Calculated properties

Formula; Symmetry; System; Functional; Remark; Result
YRhSb; F-43m, cubic; -; HSE06; doubtful: it includes the strain energy of another functional's geometry; formation energy per atom -1.17 eV per atom
Cs2ZnSnTe4; I-42m, tetragonal; -; PBEsol; -; "elastic constant C33 49.66 GPa; elastic constant C44 7.47 GPa; Poisson's ratio ν_H in the Hill approximation 0.282; longitudinal wave velocity of the polycrystalline aggregate 2.328 km/s; transverse sound velocity v_t of the polycrystalline aggregate 1.282 km/s; Debye temperature from elastic constants 128.1 K"
Y3Cu2; Cmmm; (100) surface, 6.6 Å film; PBEsol; -; surface energy γ 1.24 J m⁻²
Ba3Sr2In4; P-3m1; K substituting for Sr, 1 in 8; r2SCAN; -; energy of substitution 0.91 eV
Nb2Si; I4/mcm; (100) surface, 6.1 Å film; PBEsol; -; DOS within ~0.2 eV of E_F 1.486 states/eV per atom
ZrCoGe; Pnma, orthorhombic; -; r2SCAN; -; formation energy per atom -0.69 eV per atom
ScAlO3 perovskite; -; Br-for-O substitution (site 1 of 2), 1 out of 24; SOGGA11; doubtful: the cell, or its vacuum, may be too small for this result; maximum site-projected spin moment 0.382 μ_B
TiWPt2Al4; Pmm2, orthorhombic; Zn-for-Al substitution (site 2 of 4), 1 out of 16; r2SCAN+SOC; doubtful: it includes the strain energy of another functional's geometry; energy of substitution 0.58 eV
Cu2HgI4; P-42m, tetragonal; -; HSE06; -; calculated energy gap between occupied and unoccupied states 1.412 eV
WRu3Al2; -; film with its surfaces parallel to the (110) planes, approximately 8 Å thick, {110} in cubic notation, with gallium replacing the outermost aluminum; LDA; -; E_vac − E_F 5.08 eV
DyCu4In; F-43m, cubic; Zn-for-In substitution, 1 out of 4; HSEsol; -; "DOS within ~0.4 eV of E_F 0.231 states/eV per atom; electron spin polarization in an energy window around E_F -5.66 %; total magnetic moment per cell 20.24 μ_B; maximum site-projected spin moment 5.037 μ_B"
Ge3Si(110) slab; I-42d, tetragonal; H-terminated 15.9 Å slab; LDA; -; electron affinity 3.29 eV